DFT results

- hydroxylated m-HfO2(-111) (2.3 terminal OH and 2.3 μ-OH per nm²), band of the O-H stretch of hydrogen-bonded OH bonded to two Hf (3 modes per cell) at the reacting site before the step O-H* + TiCl4 → O-TiCl3* + HCl, 1.3 nm² cell: r2SCAN+rVV10 (remark: such values missed their lab check in r2SCAN+rVV10) lower end of the band's harmonic frequency range 3109 cm⁻¹, harmonic wavenumber of the highest mode in the band 3114 cm⁻¹
- amorphous SiO2 (densified), reaction Si-O + NH3 → Si-NH2 + H-O of one molecule with one Si-O bond, at one 1.61 Å bond picked as typical, with the attacked Si bonded to 4 O, and the leaving O to 2 Si at an angle of 148° to the bond, at the transition state: r2SCAN+rVV10 (remark: the glass is a bond-switching model; a higher saddle may lie on the way) magnitude of the imaginary frequency with all other glass atoms fixed 132 cm⁻¹, Si–O distance for the scissile bond (attacked to departing atom) 2.22 Å, Si(attacked)–N(molecule) distance 1.81 Å, N(molecule)–H(transferred) distance 1.51 Å, O···H distance (leaving atom to transferred atom) 1.05 Å